Simulation summary

PBEsol ΔSCF on r2SCAN+rVV10 geometries predicts that a surface Hf atom (bonded to 6 O, and to O of the adsorbate; 1.8 Å below the adsorbate-free surface's top heavy atom) beside intact adsorbed acetic acid on hydroxylated m-HfO2(-111) slab with 2.3 singly coordinated and 2.3 bridge-bonded OH groups per nm² of surface (surface coverage 0.76 nm⁻²) (remark: its lab check passed, but had no case like this; at best metastable, as a reacted form is lower; less sure for a transition metal in a compound) has a ΔEB(Hf 4f7/2) relative to the substrate line of 0.19 eV.
r2SCAN-D4/SMD//B3LYP-D4 with no outer waters predicts that the aqueous conversion of [In(NH3)(OH)(H2O)4]²⁺ (octahedral, singlet) to [In(NH3)(OH)(H2O)3]²⁺ (trigonal bipyramidal, singlet) (water in the balanced reaction taken as liquid) (remark: not checked against measurements) has a change in standard Gibbs free energy at 25 °C of 26.7 kJ/mol.
rev-vdW-DF2//r2SCAN+rVV10 predicts that the reaction Li(CO)* + F* → Li vacancy + LiF(CO)(g) at a top Li atom (originally bonded to 5 F) on (100) surface of LiF (1.18 nm² surface cell) (remark: not checked against measurements) has an energy change on desorption of the etch product of 3.54 eV.
r2SCAN on r2SCAN+rVV10 geometries predicts that a vacancy of N at the 180° domain wall on (21-30) in wurtzite AlN (an IDB* with a kink every 2½ cells, whose step moves those kinks, charge +3, one defect per 82 Å² of wall) (remark: not checked against measurements; one structure has almost no gap; uncorrected for its images' field, which can attract the wall) has an Eb to the domain wall (positive if attractive) of 0.506 eV and an absolute value of the defect energy difference between the two domains of 0.000 eV.
RPBE + transition-state theory with r2SCAN vibrations predicts that IrSi (Pnma, No. 62) (Ir-rich by 0.2 at.%) (remark: the same calculation in r2SCAN missed its lab check on diffusion in compounds; the perfect crystal would probably distort at 0 K; a lower path may exist; the crystal distorts easily, so it may depend on the cell; may not be converged with the cell's size) has a diffusion activation energy Q of Ir along [100] for net transport, not tracer diffusion, at 300 °C of 1.87 eV, a log10 of the mass-transport (non-tracer) diffusion coefficient of Ir along the a axis in cm²/s at 100 °C of -31.3, a log10 of the mass-transport (non-tracer) diffusion coefficient of Ir along the a axis in cm²/s at 300 °C of -22.5 and a log10 of the mass-transport (non-tracer) diffusion coefficient of Ir along the a axis in cm²/s at 400 °C of -20.0.
RPBE + transition-state theory with r2SCAN vibrations gives CoSi2 (Fm-3m) (0.2 at.% excess Si) (remark: the same calculation in r2SCAN missed its lab check on diffusion in compounds; the vibrations may not be converged with the k-points; a lower path may exist) a log10 D of whole formula units (D in cm²/s, net transport, not tracer) at 100 °C of -40.4, a log10 D of whole formula units (D in cm²/s, net transport, not tracer) at 300 °C of -27.7 and a log10 D of whole formula units (D in cm²/s, net transport, not tracer) at 400 °C of -24.1.
r2SCAN + Landauer transport predicts that the fcc Ir(111) / D022 Al3Nb(112) junction (listed from the bottom up, matched at 13:3 surface cells, strained by up to 2.2%, each crystal's close-packed rows turned from the last one's by 21°) (remark: this method missed its lab check on sharp joins of pure metals; an idealized interface; sensitive to the cell, as the crystal has few channels) has a specific resistance of 8.60 fΩ m², a R̄ (incident from bottom Ir) of 96.3 %, a mean backscattering probability for electrons from the upper Al3Nb of 24.8 % and a ballistic Landauer conductance per unit area of 0.07039 ×10¹⁵ S/m².
transition-state theory on ωB97M-V//r2SCAN+rVV10 with a CCSD(T) cluster correction predicts that the etch step (*O)3Si(OH) + HI(g) → (*O)3SiI + H2O(g) (HI replacing OH) on amorphous SiO2 surface with an OH density of 4.1 nm⁻² (starting geometry around one Si atom: Si-O bonds of 1.59, 1.61, 1.64 and 1.65 Å, in a cell of 1.45 nm²) (remark: r2SCAN+rVV10 missed its lab check on barriers; a lower path may exist; one patch of a glass that a learned potential made; one site of one small amorphous model; the surface is metastable, as it has a lower form) has a log10(rate/s⁻¹) per free site, from the gas at 1 Torr and 25 °C of -23.4, a log10(rate/s⁻¹) per free site, from the gas at 1 Torr and 250 °C of -12.2, a log10(rate/s⁻¹) per free site, from the gas at 1 Torr and 600 °C of -6.2, a log10 of the surface reaction rate constant in s⁻¹ at 25 °C, from the adsorbed state of -17.1, a log10 of the surface reaction rate constant in s⁻¹ at 250 °C, from the adsorbed state of -4.2 and a log10 of the surface reaction rate constant in s⁻¹ at 600 °C, from the adsorbed state of 2.7.
r2SCAN-D4//ωB97X-D3(BJ) gives WCl⁺ formation from gas-phase WSCl (e⁻ + WSCl → WCl⁺ + S + 2e⁻) (remark: not checked against measurements) a reaction threshold energy from thermochemistry at 0 K of 13.64 eV.
ωB97M-V//ωB97X-D3(BJ) gives gaseous RhCp(NH3) (name: ammine(cyclopentadienyl)rhodium) a Rh(4d) character of the hole left by vertical ionisation of 46 %, a C(2p) character of the hole left by vertical ionisation of 37 %, a Rh(5s) character of the hole left by vertical ionisation of 12 % and an RMS radius of the orbital vacated by vertical ionization of 1.8 Å.
r²SCAN predicts that SiGe (F-43m) with Ga on 0.926% of the Si sites (2.2×10²⁰ cm⁻³) (ordered alloy, periodic array of neutral dopants, at the undoped r2SCAN lattice, no spin-orbit coupling) (remark: the same calculation in HSE06 missed its lab check) has a theoretical Δ(EC − EV) on doping for the host-like band edges of -0.025 eV.
HSE06 on r2SCAN geometries predicts that an O atom (neighbours Ga at 1.86 Å (which has 5 O), Ga at 1.94 Å (5 O), Zn at 1.99 Å (5 O), Zn at 2.16 Å (5 O); 2.51 Å from the defect) at interstitial H (charge 0; as H on metal; nearest metals Zn at 1.7 Å, Zn at 2.4 Å, Ga at 2.6 Å, Zn at 2.9 Å and Ga at 3.0 Å) in amorphous Ga-Zn oxide (Ga:Zn = 1:1) (remark: a learned potential made the glass; this form is never the stable one in HSE06) has a contact hyperfine parameter for O-17 of -34.7 MHz, a ¹⁷O hyperfine coupling Axx (smallest-magnitude principal value) of -18.6 MHz, a ¹⁷O hyperfine tensor eigenvalue of second-largest magnitude of -18.8 MHz and a ¹⁷O hyperfine tensor eigenvalue of greatest magnitude of -66.5 MHz.
rev-vdW-DF2 on r2SCAN+rVV10 geometries gives one H2O molecule in amorphous hydrogenated silicon carbide (a-SiC:H) containing 42 at.% hydrogen (Si40C44H60 model) (most stable location in one simulation box, center-to-nearest-atom distance in undisturbed glass: 2.52 Å, shortest H···H contact: 1.72 Å) (remark: not checked against measurements; the glass is a bond-switching model) an incorporation energy E_inc (free-gas reference, negative means bound) of -0.39 eV.
PBEsol ΔSCF on r2SCAN+rVV10 geometries gives a surface Zn atom (bonded to 3 O, and to S of the adsorbate; 1.5 Å below the adsorbate-free surface's top heavy atom; one of 2 alike) beside reacted H2S (split into SH (on Zn) and H (on O)) on bare non-crystalline InGaZnO4 (surface coverage 0.86 nm⁻²) (remark: its lab check passed, but had no case like this; one small patch, and a learned potential made the glass; its calibration, in a metal, may not carry over; other products may be lower) a Zn 2p3/2 core-electron binding energy (CEBE) from the adsorbate-free substrate's vacuum level on a scale anchored to one measured line of 1027.31 eV.
HSE06 on r2SCAN geometries gives a Zn atom (bonded to 3 O; to 4 O without the defect; 1.67 Å from the defect) at an O vacancy (charge 0; the missing O was bonded to 1 Ga and 2 Zn; nearest metals Ga at 1.6 Å, Zn at 1.7 Å, Zn at 1.7 Å, Zn at 3.0 Å and Zn at 3.2 Å) in a-In–Ga–Zn–O with cation ratio In:Ga:Zn = 5:1:3 (remark: such values missed their lab check; a learned potential made the glass) a nuclear quadrupole coupling constant C_Q of ⁶⁷Zn of -14.0 MHz.
PBEsol on rescaled r2SCAN geometries predicts that a substrate-free layer, 0.67 nm thick, parallel to the (110) plane of Mo (Im-3m, No. 229) (slab of 3 atomic layers, ordered H adlayer (7.1 atoms/nm²) on the top surface) (remark: not checked against measurements) has an adsorption energy per H atom relative to ½ H2 (negative = bound, no ZPE) of -0.96 eV.
HISS predicts that Al on In's site near the interface of amorphous Al2O3 on amorphous In3GaZn2O8 (6.6 Å into the amorphous In3GaZn2O8 from interface 1) (remark: one site in one model; shallow levels aren't counted) has a lowest-formation-energy charge state across the whole amorphous In3GaZn2O8 band gap of 0.00 e.
B2GP-PLYP-D3(BJ)//ωB97X-D3(BJ) gives the gas-phase dissociation SiCpH → SiH + Cp (remark: not checked against measurements) a bond dissociation energy at 0 K of 3.13 eV.
LC-ωPBE-D3(BJ)/SMD//B3LYP-D4 predicts that the breaking of the Zr-O bond in a cluster model of ZrO2, ZrF3-OZr(OH)3, by HF with H3O⁺ participation in the aqueous phase (with 3 extra waters treated explicitly, 1 mol L⁻¹ preassembled etchant, metal first coordinates the incoming group) (remark: this method missed its lab check; the change with temperature is unreliable; the metal has fewer neighbors than in many solids, so may react far more easily than its film; the metal may hold too few waters; ωB97M-V's barriers on metals are below measured ones; forms with a further bridge, which can be much lower, were left out) has a per-bond log10 TST rate (rate in s⁻¹) for 1 M preassociated etchant at T = 80 °C of 4.2.
rev-vdW-DF2 predicts that Ti(C2H5)Cl3 adsorbed on Al-terminated Al3Ti(110) has a Bader charge on the adsorbate (net) of -1.74 e, a Δφ on adsorption at 1.4 nm² per adsorbate of 0.07 eV and an upper end of the adsorbate's harmonic vibrational spectrum of 3001 cm-1.
DLPNO-CCSD(T)/CBS//B3LYP-D4 plus ωB97M-V/SMD solvation with no outer waters predicts that the displacement of 2 H2O from [Sn(H2O)5]²⁺(aq) by NO3⁻(aq) to form [Sn(NO3)(H2O)3]⁺(aq) (ligand, in any protonation state: nitrate) (remark: the same calculation in ωB97M-V/SMD missed its lab check; the method's mean absolute error on like measurements is 9.5 log units) has a log10 of the stability constant at 25 °C of 5.9.
r2SCAN-D4//ωB97X-D3(BJ) gives the gas-phase dissociative ionization e⁻ + SnEt4 → SnEt3⁺ + C2H5 + 2 e⁻ (remark: not checked against measurements) a reaction threshold energy from thermochemistry at 0 K of 8.61 eV.
DD-RSH-CAM gives Al on Zr's site in HfZrO4 (Cmmm) (remark: this method missed its lab check) a highest stable charge state of 3 e and a lowest thermodynamically stable charge state of -1 e.
LAK on r2SCAN geometries predicts that an In atom (bonded to 5 O; 3.69 Å from the defect) at interstitial H (charge -1; as H on metal; nearest metals Zn at 1.6 Å, In at 2.1 Å, In at 3.1 Å, In at 3.6 Å and Zn at 3.6 Å) in amorphous In-Zn oxide (In:Zn = 2:1) (remark: such values missed their lab check, which had only other elements; a learned potential made the glass; usually not the lowest form at this charge) has an indium-115 quadrupolar coupling C_Q of -178 MHz.
ωB97X-D3(BJ) predicts that the transition state of the gas-phase reaction HfI4 + Si(OH)(CH3)(OSiH3)2 → Hf(OSi(CH3)(OSiH3)2)I3 + HI (singlet path; second reactant: a molecular model of a silanol beside a methyl; surface modeled: a low-k organosilicate) (remark: another of the model's groups binds in the highest saddle, which may lie too low) has a modulus of the imaginary frequency ω‡ of 661 cm-1, a length of the additional Hf-Si bond between the two reactants of 3.49 Å, a Mayer bond index of the additional Hf–Si bond joining the two reactants of 0.14, a length of the additional Hf-H bond between the two reactants of 2.26 Å, a Mayer bond index of the additional Hf–H bond joining the two reactants of 0.20 and a total Hirshfeld charge of the reactant 1 fragment of 0.06 e.
PBE0-D3(BJ)//ωB97X-D3(BJ) gives gaseous TeEtF (name: ethylfluorotellurium) (remark: not checked against measurements) a vertical ionization potential of 8.32 eV, an adiabatic ionization potential of 8.25 eV, an EA_vert of 0.31 eV, an electron affinity (adiabatic) of 1.00 eV and an anion vertical detachment energy of 1.91 eV.
harmonic transition-state theory on r2SCAN+rVV10//rev-vdW-DF2 predicts that the step in which adsorbed HCOOH and adsorbed Cl react to give adsorbed HCOO and adsorbed HCl on Ir(111) (remark: the same calculation in rev-vdW-DF2 missed its lab check on barriers; a lower minimum than the products' lies just after the saddle) has a log10 of the reverse rate constant in s⁻¹ at 300 °C, per site at unit coverages of 13.1.
DD-RSH-CAM predicts that B on Mg's site in rutile MgF2 (P42/mnm) (remark: this method missed its lab check on levels) has a PL FWHM (300 K, hole capture, initial charge 0) of 1.38 eV.
LAK on r2SCAN geometries gives an H atom (neighbours Ga at 1.68 Å (which has 3 O), Zn at 1.73 Å (3 O); nearest O at 2.79 and 2.85 Å) at an O vacancy holding one H (charge +1; as H on metal; the missing O was bonded to 1 Ga and 2 Zn; nearest metals Ga at 1.7 Å, Zn at 1.9 Å, Zn at 2.9 Å, Ga at 3.4 Å and Zn at 3.4 Å) in a-In–Ga–Zn–O with cation ratio In:Ga:Zn = 1:1:4 (remark: such values missed their lab check, which had only other elements; a learned potential made the glass) a C_Q(²H) of 0.065 MHz and an electric-field-gradient (EFG) asymmetry η of 0.35.
ωB97M(2)//PBE0-D3(BJ) predicts that the gas-phase reaction Sn(OMe)4 + HF → SnF(OMe)3 + MeOH (remark: not checked against measurements; the saddle lies below the separated products; the reactants first form a complex; the barrier from the reactants' complex may be much higher) has an enthalpy of activation at 298 K (one step, relative to separated reactants) of -34.1 kJ/mol.
ωB97M-V//PBE0-D3(BJ) gives the gas-phase reaction Sn(iPr-amd)2 → Sn(iPr-amd) + iPr-amd (iPr-amd: N,N'-diisopropylacetamidinato) (remark: not checked against measurements) a bond strength as the dissociation enthalpy at T = 298 K of 307.1 kJ/mol, a ΔG_rxn at 298 K and 1 bar of 234 kJ/mol, a ΔG_rxn at 500 K and 1 bar of 183 kJ/mol and a ΔG_rxn at 700 K and 1 bar of 133 kJ/mol.
HSE06 gives the (v_Ga–v_P) defect complex in cubic GaP (charge +1, spin 1/2, about Cs symmetry, nucleus: P with 4 Ga at 2.36 to 2.38 Å, 3.84 Å from the atom with the most spin) (remark: the isotropic part lacks core polarization) a ³¹P Fermi contact hyperfine constant of 31.9 MHz and a ³¹P dipolar HFC A_dip (A∥ = A_iso + 2A_dip) of 16.0 MHz.